Computed values

r2SCAN+rVV10 with HSE06 band edges predicts that R-3m NaLuS2(10-11) on I4/mmm Bi2O2Se(101), fit 2 has a valence-band offset (NaLuS2 minus Bi2O2Se) of -0.769 eV and a conduction-band offset (NaLuS2 minus Bi2O2Se) of 1.53 eV.
r2SCAN+rVV10 with HSE06 band edges predicts that La2Hf2O7 (110)/cubic GeTe (110) has a valence-band offset (La2Hf2O7 minus GeTe) of -3.27 eV and a conduction-band offset (La2Hf2O7 minus GeTe) of 2.35 eV.
r2SCAN+rVV10 with HSE06 band edges predicts that Ba2MgWO6 (100)/Ge (100) has a valence-band offset (Ba2MgWO6 minus Ge) of -3.21 eV and a conduction-band offset (Ba2MgWO6 minus Ge) of 0.410 eV.
r2SCAN+rVV10 with HSE06 band edges gives Cs2TeCl6 (110)/HfS3 (001) a valence-band offset (Cs2TeCl6 minus HfS3) of -0.347 eV and a conduction-band offset (Cs2TeCl6 minus HfS3) of 0.904 eV.
r2SCAN+rVV10 with HSE06 band edges gives ZnO (10-10)/Mg2SiO4 (101) a valence-band offset (ZnO minus Mg2SiO4) of 0.602 eV and a conduction-band offset (ZnO minus Mg2SiO4) of -3.66 eV.
r2SCAN+rVV10 with HSE06 band edges gives BiOF (001)/Ta3N5 (110) a valence-band offset (BiOF minus Ta3N5) of -2.21 eV and a conduction-band offset (BiOF minus Ta3N5) of -0.244 eV.
r2SCAN+rVV10 with HSE06 band edges gives F-43m CdTe(110) on Fm-3m ZrO2(111), fit 2 a valence-band offset (CdTe minus ZrO2) of 2.66 eV and a conduction-band offset (CdTe minus ZrO2) of -1.04 eV.
r2SCAN+rVV10 with HSE06 band edges predicts that YTaO4 (001)/Ca3BN3 (110) has a valence-band offset (YTaO4 minus Ca3BN3) of -3.80 eV and a conduction-band offset (YTaO4 minus Ca3BN3) of 0.538 eV.
r2SCAN+rVV10 with HSE06 band edges predicts that K2Pt (110)/Ca2Ta2O7 (110) has a valence-band offset (K2Pt minus Ca2Ta2O7) of 2.10 eV and a conduction-band offset (K2Pt minus Ca2Ta2O7) of 0.214 eV.
r2SCAN+rVV10 with HSE06 band edges predicts that YF3 (010)/CuGaS2 (110) has a valence-band offset (YF3 minus CuGaS2) of -5.29 eV and a conduction-band offset (YF3 minus CuGaS2) of 2.84 eV.
r2SCAN+rVV10 with HSE06 band edges gives CsF (100)/SiO2 (101) (P41212), coincidence cell 3 a valence-band offset (CsF minus SiO2) of 1.21 eV and a conduction-band offset (CsF minus SiO2) of 0.998 eV.
r2SCAN+rVV10 with HSE06 band edges predicts that OsSb2 (110)/cubic GaN (110) has a valence-band offset (OsSb2 minus GaN) of 1.09 eV and a conduction-band offset (OsSb2 minus GaN) of -1.03 eV.